DFT results

## Ga2TaSbO8 (Cmmm), mobile electrons
r²SCAN + SOC results
Seebeck coefficient at 900 K and a carrier concentration of 1e+18 cm⁻³: -667 uV/K
Seebeck coefficient at 900 K and a carrier concentration of 1e+19 cm⁻³: -470 uV/K
Seebeck coefficient at 900 K and a carrier concentration of 1e+20 cm⁻³: -278 uV/K
Seebeck coefficient at 900 K and a carrier concentration of 1e+21 cm⁻³: -115 uV/K

## AlAsO4 (I-4), free holes
r²SCAN + SOC results
remark: The holes are so heavy that they may hop rather than move in bands, which the calculation assumes
Seebeck coefficient at 900 K and a carrier concentration of 1e+18 cm⁻³: 943 uV/K
Seebeck coefficient at 900 K and a carrier concentration of 1e+19 cm⁻³: 745 uV/K
Seebeck coefficient at 900 K and a carrier concentration of 1e+20 cm⁻³: 546 uV/K
Seebeck coefficient at 900 K and a carrier concentration of 1e+21 cm⁻³: 347 uV/K

## high-temperature BaGeO3, mobile electrons
HSE06 + SOC results
Seebeck coefficient at 900 K and a carrier concentration of 1e+18 cm⁻³: -526 uV/K
Seebeck coefficient at 900 K and a carrier concentration of 1e+19 cm⁻³: -330 uV/K
Seebeck coefficient at 900 K and a carrier concentration of 1e+20 cm⁻³: -150 uV/K

## Ti(SeO3)2 (P21/c), electrons
r²SCAN + SOC results
Seebeck coefficient at 900 K and a carrier concentration of 1e+18 cm⁻³: -796 uV/K
Seebeck coefficient at 900 K and a carrier concentration of 1e+19 cm⁻³: -598 uV/K
Seebeck coefficient at 900 K and a carrier concentration of 1e+20 cm⁻³: -399 uV/K
Seebeck coefficient at 900 K and a carrier concentration of 1e+21 cm⁻³: -201 uV/K

## BaGa2Se2S2 (Cccm), holes
r²SCAN + SOC results
Seebeck coefficient at 900 K and a carrier concentration of 1e+18 cm⁻³: 674 uV/K
Seebeck coefficient at 900 K and a carrier concentration of 1e+19 cm⁻³: 476 uV/K
Seebeck coefficient at 900 K and a carrier concentration of 1e+20 cm⁻³: 281 uV/K
Seebeck coefficient at 900 K and a carrier concentration of 1e+21 cm⁻³: 110 uV/K

## ZnF2 (Pbcn), mobile electrons
HSE06 + SOC results
Seebeck coefficient at 900 K and a carrier concentration of 1e+18 cm⁻³: -533 uV/K
Seebeck coefficient at 900 K and a carrier concentration of 1e+19 cm⁻³: -337 uV/K
Seebeck coefficient at 900 K and a carrier concentration of 1e+20 cm⁻³: -155 uV/K

## α-NaSbS2, free holes
HSE06 + SOC results
Seebeck coefficient at 900 K and a carrier concentration of 1e+18 cm⁻³: 544 uV/K
Seebeck coefficient at 900 K and a carrier concentration of 1e+19 cm⁻³: 348 uV/K
Seebeck coefficient at 900 K and a carrier concentration of 1e+20 cm⁻³: 172 uV/K
Seebeck coefficient at 900 K and a carrier concentration of 1e+21 cm⁻³: 83 uV/K

## ZnPdPt2O6 (Cmmm), free holes
HSE06 + SOC results
Seebeck coefficient at 900 K and a carrier concentration of 1e+18 cm⁻³: 746 uV/K
Seebeck coefficient at 900 K and a carrier concentration of 1e+19 cm⁻³: 547 uV/K
Seebeck coefficient at 900 K and a carrier concentration of 1e+20 cm⁻³: 349 uV/K
Seebeck coefficient at 900 K and a carrier concentration of 1e+21 cm⁻³: 147 uV/K

## TaRhSn (F-43m), mobile electrons
r²SCAN + SOC results
remark: The undoped crystal's own electrons and holes change the coefficient by 10 μV/K or more up to 10¹⁸ per cm³ at 900 K, and the second set's often at heavier doping and lower temperature too. Those values hang on the gap, and on giving electrons and holes the same relaxation time. HSE06 gives these bands a gap of 1.45 eV
Seebeck coefficient at 900 K and a carrier concentration of 1e+18 cm⁻³: -583 uV/K
Seebeck coefficient at 900 K and a carrier concentration of 1e+19 cm⁻³: -421 uV/K
Seebeck coefficient at 900 K and a carrier concentration of 1e+20 cm⁻³: -233 uV/K
Seebeck coefficient at 900 K and a carrier concentration of 1e+21 cm⁻³: -107 uV/K

## SrZn(OH)4·H2O (P-1), mobile electrons
HSE06 + SOC results
Seebeck coefficient at 900 K and a carrier concentration of 1e+18 cm⁻³: -539 uV/K
Seebeck coefficient at 900 K and a carrier concentration of 1e+19 cm⁻³: -342 uV/K
Seebeck coefficient at 900 K and a carrier concentration of 1e+20 cm⁻³: -159 uV/K

## RbAuCl4 (C2/c), holes
HSE06 + SOC results
remark: The holes are so heavy that they may hop rather than move in bands, which the calculation assumes
Seebeck coefficient at 900 K and a carrier concentration of 1e+18 cm⁻³: 839 uV/K
Seebeck coefficient at 900 K and a carrier concentration of 1e+19 cm⁻³: 641 uV/K
Seebeck coefficient at 900 K and a carrier concentration of 1e+20 cm⁻³: 442 uV/K
Seebeck coefficient at 900 K and a carrier concentration of 1e+21 cm⁻³: 243 uV/K

## TaO(AsO4) (P4/n), free holes
r²SCAN + SOC results
Seebeck coefficient at 900 K and a carrier concentration of 1e+18 cm⁻³: 884 uV/K
Seebeck coefficient at 900 K and a carrier concentration of 1e+19 cm⁻³: 686 uV/K
Seebeck coefficient at 900 K and a carrier concentration of 1e+20 cm⁻³: 488 uV/K
Seebeck coefficient at 900 K and a carrier concentration of 1e+21 cm⁻³: 290 uV/K

## wolframite-type ZnMoO4, free holes
r²SCAN + SOC results
Seebeck coefficient at 900 K and a carrier concentration of 1e+18 cm⁻³: 849 uV/K
Seebeck coefficient at 900 K and a carrier concentration of 1e+19 cm⁻³: 650 uV/K
Seebeck coefficient at 900 K and a carrier concentration of 1e+20 cm⁻³: 452 uV/K
Seebeck coefficient at 900 K and a carrier concentration of 1e+21 cm⁻³: 254 uV/K

## Sr2ZnAsP (Cmc21), mobile electrons
HSE06 + SOC results
Seebeck coefficient at 900 K and a carrier concentration of 1e+18 cm⁻³: -555 uV/K
Seebeck coefficient at 900 K and a carrier concentration of 1e+19 cm⁻³: -361 uV/K
Seebeck coefficient at 900 K and a carrier concentration of 1e+20 cm⁻³: -190 uV/K
Seebeck coefficient at 900 K and a carrier concentration of 1e+21 cm⁻³: -81 uV/K

## ErS2 (P4/nmm), free holes
r²SCAN + SOC results
remark: The undoped crystal's own electrons and holes change the coefficient by 10 μV/K or more up to 10²⁰ per cm³ at 300 K, up to 10²¹ at 600 K and up to 10²¹ at 900 K, and the second set's often at heavier doping and lower temperature too. Those values hang on the overlap, and on giving electrons and holes the same relaxation time. r2SCAN can close a real gap
Seebeck coefficient at 900 K and a carrier concentration of 1e+18 cm⁻³: 1 uV/K
Seebeck coefficient at 900 K and a carrier concentration of 1e+19 cm⁻³: 1 uV/K
Seebeck coefficient at 900 K and a carrier concentration of 1e+20 cm⁻³: 1 uV/K
Seebeck coefficient at 900 K and a carrier concentration of 1e+21 cm⁻³: 0 uV/K

## Li3(TeO3)(OH) (P21/m), mobile electrons
HSE06 + SOC results
Seebeck coefficient at 900 K and a carrier concentration of 1e+18 cm⁻³: -780 uV/K
Seebeck coefficient at 900 K and a carrier concentration of 1e+19 cm⁻³: -582 uV/K
Seebeck coefficient at 900 K and a carrier concentration of 1e+20 cm⁻³: -384 uV/K
Seebeck coefficient at 900 K and a carrier concentration of 1e+21 cm⁻³: -191 uV/K

## Y2AgCuO4 (P-6m2), free holes
r²SCAN + SOC results
Seebeck coefficient at 900 K and a carrier concentration of 1e+18 cm⁻³: 812 uV/K
Seebeck coefficient at 900 K and a carrier concentration of 1e+19 cm⁻³: 613 uV/K
Seebeck coefficient at 900 K and a carrier concentration of 1e+20 cm⁻³: 414 uV/K
Seebeck coefficient at 900 K and a carrier concentration of 1e+21 cm⁻³: 212 uV/K

## VSbO2F6 (P-1), mobile electrons
HSE06 + SOC results
remark: The electrons are so heavy that they may hop rather than move in bands, which the calculation assumes
Seebeck coefficient at 900 K and a carrier concentration of 1e+18 cm⁻³: -804 uV/K
Seebeck coefficient at 900 K and a carrier concentration of 1e+19 cm⁻³: -606 uV/K
Seebeck coefficient at 900 K and a carrier concentration of 1e+20 cm⁻³: -407 uV/K
Seebeck coefficient at 900 K and a carrier concentration of 1e+21 cm⁻³: -205 uV/K

## ordered Mg0.5Zn0.5S (R3m), free holes
r²SCAN + SOC results
Seebeck coefficient at 900 K and a carrier concentration of 1e+18 cm⁻³: 777 uV/K
Seebeck coefficient at 900 K and a carrier concentration of 1e+19 cm⁻³: 579 uV/K
Seebeck coefficient at 900 K and a carrier concentration of 1e+20 cm⁻³: 382 uV/K
Seebeck coefficient at 900 K and a carrier concentration of 1e+21 cm⁻³: 194 uV/K

## Ag3Sc3TiS8 (R-3m), mobile electrons
r²SCAN + SOC results
remark: The undoped crystal's own electrons and holes change the coefficient by 10 μV/K or more up to 10¹⁸ per cm³ at 600 K and up to 10¹⁹ at 900 K, and the second set's often at heavier doping and lower temperature too. Those values, of which some even have their sign reversed, hang on the gap, and on giving electrons and holes the same relaxation time. r2SCAN usually makes a gap too narrow. HSE06 gives these bands a gap of 1.61 eV
Seebeck coefficient at 900 K and a carrier concentration of 1e+18 cm⁻³: 302 uV/K
Seebeck coefficient at 900 K and a carrier concentration of 1e+19 cm⁻³: -321 uV/K
Seebeck coefficient at 900 K and a carrier concentration of 1e+20 cm⁻³: -408 uV/K
Seebeck coefficient at 900 K and a carrier concentration of 1e+21 cm⁻³: -212 uV/K

## CuGaGeS4 (I-4), holes
r²SCAN + SOC results
Seebeck coefficient at 900 K and a carrier concentration of 1e+18 cm⁻³: 837 uV/K
Seebeck coefficient at 900 K and a carrier concentration of 1e+19 cm⁻³: 638 uV/K
Seebeck coefficient at 900 K and a carrier concentration of 1e+20 cm⁻³: 440 uV/K
Seebeck coefficient at 900 K and a carrier concentration of 1e+21 cm⁻³: 243 uV/K

## Tl2SnF6 (P-3m1), free holes
r²SCAN + SOC results
Seebeck coefficient at 900 K and a carrier concentration of 1e+18 cm⁻³: 882 uV/K
Seebeck coefficient at 900 K and a carrier concentration of 1e+19 cm⁻³: 684 uV/K
Seebeck coefficient at 900 K and a carrier concentration of 1e+20 cm⁻³: 486 uV/K
Seebeck coefficient at 900 K and a carrier concentration of 1e+21 cm⁻³: 286 uV/K

## BiAlO3 (Pmc21), free holes
r²SCAN + SOC results
Seebeck coefficient at 900 K and a carrier concentration of 1e+18 cm⁻³: 678 uV/K
Seebeck coefficient at 900 K and a carrier concentration of 1e+19 cm⁻³: 481 uV/K
Seebeck coefficient at 900 K and a carrier concentration of 1e+20 cm⁻³: 295 uV/K
Seebeck coefficient at 900 K and a carrier concentration of 1e+21 cm⁻³: 164 uV/K

## orthorhombic antiperovskite Ca3GeO (Pnma), free holes
r²SCAN + SOC results
remark: The undoped crystal's own electrons and holes change the coefficient by 10 μV/K or more up to 10¹⁸ per cm³ at 600 K and up to 10¹⁹ at 900 K, and the second set's often at heavier doping and lower temperature too. Those values hang on the gap, and on giving electrons and holes the same relaxation time. r2SCAN usually makes a gap too narrow. HSE06 gives these bands a gap of 0.65 eV
Seebeck coefficient at 900 K and a carrier concentration of 1e+18 cm⁻³: 86 uV/K
Seebeck coefficient at 900 K and a carrier concentration of 1e+19 cm⁻³: 287 uV/K
Seebeck coefficient at 900 K and a carrier concentration of 1e+20 cm⁻³: 185 uV/K
Seebeck coefficient at 900 K and a carrier concentration of 1e+21 cm⁻³: 75 uV/K

## MgHg2CdTe4 (I-42m), holes
HSE06 + SOC results
Seebeck coefficient at 900 K and a carrier concentration of 1e+18 cm⁻³: 573 uV/K
Seebeck coefficient at 900 K and a carrier concentration of 1e+19 cm⁻³: 420 uV/K
Seebeck coefficient at 900 K and a carrier concentration of 1e+20 cm⁻³: 230 uV/K
Seebeck coefficient at 900 K and a carrier concentration of 1e+21 cm⁻³: 89 uV/K

## Na2GeTeO6 (P-31c), free holes
r²SCAN + SOC results
remark: The holes are so heavy that they may hop rather than move in bands, which the calculation assumes
Seebeck coefficient at 900 K and a carrier concentration of 1e+18 cm⁻³: 952 uV/K
Seebeck coefficient at 900 K and a carrier concentration of 1e+19 cm⁻³: 754 uV/K
Seebeck coefficient at 900 K and a carrier concentration of 1e+20 cm⁻³: 555 uV/K
Seebeck coefficient at 900 K and a carrier concentration of 1e+21 cm⁻³: 357 uV/K

## C4H5AgN2 (P21/c), free holes
r²SCAN + SOC results
Seebeck coefficient at 900 K and a carrier concentration of 1e+18 cm⁻³: 771 uV/K
Seebeck coefficient at 900 K and a carrier concentration of 1e+19 cm⁻³: 572 uV/K
Seebeck coefficient at 900 K and a carrier concentration of 1e+20 cm⁻³: 374 uV/K
Seebeck coefficient at 900 K and a carrier concentration of 1e+21 cm⁻³: 175 uV/K

## MgNb2O6 (Pbcn), mobile electrons
r²SCAN + SOC results
remark: The electrons are so heavy that they may hop rather than move in bands, which the calculation assumes
Seebeck coefficient at 900 K and a carrier concentration of 1e+18 cm⁻³: -867 uV/K
Seebeck coefficient at 900 K and a carrier concentration of 1e+19 cm⁻³: -668 uV/K
Seebeck coefficient at 900 K and a carrier concentration of 1e+20 cm⁻³: -470 uV/K
Seebeck coefficient at 900 K and a carrier concentration of 1e+21 cm⁻³: -272 uV/K

## Ca2Zr7O16 (R-3), free holes
HSE06 + SOC results
Seebeck coefficient at 900 K and a carrier concentration of 1e+18 cm⁻³: 758 uV/K
Seebeck coefficient at 900 K and a carrier concentration of 1e+19 cm⁻³: 560 uV/K
Seebeck coefficient at 900 K and a carrier concentration of 1e+20 cm⁻³: 362 uV/K
Seebeck coefficient at 900 K and a carrier concentration of 1e+21 cm⁻³: 166 uV/K

## Ag2HgGeSeS3 (Cm), mobile electrons
r²SCAN + SOC results
remark: The undoped crystal's own electrons and holes change the coefficient by 10 μV/K or more up to 10¹⁸ per cm³ at 600 K and up to 10¹⁹ at 900 K, and the second set's often at heavier doping and lower temperature too. Those values hang on the gap, and on giving electrons and holes the same relaxation time. r2SCAN usually makes a gap too narrow. HSE06 gives these bands a gap of 1.04 eV
Seebeck coefficient at 900 K and a carrier concentration of 1e+18 cm⁻³: -174 uV/K
Seebeck coefficient at 900 K and a carrier concentration of 1e+19 cm⁻³: -174 uV/K
Seebeck coefficient at 900 K and a carrier concentration of 1e+20 cm⁻³: -81 uV/K

## YCu4In (F-43m), electrons
r²SCAN + SOC results
remark: The undoped crystal's own electrons and holes change the coefficient by 10 μV/K or more up to 10²⁰ per cm³ at 300 K, up to 10²⁰ at 600 K and up to 10²⁰ at 900 K, and the second set's often at heavier doping and lower temperature too. Those values, of which some even have their sign reversed, hang on the overlap, and on giving electrons and holes the same relaxation time. r2SCAN can close a real gap. HSE06 gives these bands no gap
Seebeck coefficient at 900 K and a carrier concentration of 1e+18 cm⁻³: 5 uV/K
Seebeck coefficient at 900 K and a carrier concentration of 1e+19 cm⁻³: 2 uV/K
Seebeck coefficient at 900 K and a carrier concentration of 1e+20 cm⁻³: -29 uV/K
Seebeck coefficient at 900 K and a carrier concentration of 1e+21 cm⁻³: -84 uV/K

## Ge7Si25 (P1), free holes
HSE06 + SOC results
Seebeck coefficient at 900 K and a carrier concentration of 1e+18 cm⁻³: 605 uV/K
Seebeck coefficient at 900 K and a carrier concentration of 1e+19 cm⁻³: 444 uV/K
Seebeck coefficient at 900 K and a carrier concentration of 1e+20 cm⁻³: 252 uV/K
Seebeck coefficient at 900 K and a carrier concentration of 1e+21 cm⁻³: 85 uV/K